DFT results

ordered Cd0.2Zn0.8Se0.6Te0.4 (#8) (-0.8% (001) biaxial strain) was studied in GGA-PBEsol, where its conduction-band effective mass equals 0.08 mₑ.
SnS (#11) (+2% (001) biaxial strain) was studied in optB88-vdW (remark: doubtful), where its conduction-band effective mass equals 0.18 mₑ. In experiments on unstrained SnS (orthorhombic, Pnma), the electron mass is 0.45 m_e (density-of-states).
Se2S (#4) was studied in rev-vdW-DF2 (remark: doubtful: it relaxed to a cell whose proportions differ from the given one's by over 8%), where its conduction-band effective mass equals 0.38 mₑ.
Zr3Pt2NiGe3 (P3m1) was studied in r²SCAN+SOC, where its conduction-band effective mass equals 1.18 mₑ.